| crystal | functional | remark | segregation energy from the same defect in bulk NiAl (negative if bound) [eV] |
|---|---|---|---|
| diffusion of the Al self-interstitial along the Σ9 (221)[1-10] symmetric tilt grain boundary in CsCl-type NiAl | r²SCAN | not checked against measurements; the defect's lowest form includes an antisite, and might come apart | -5.06 |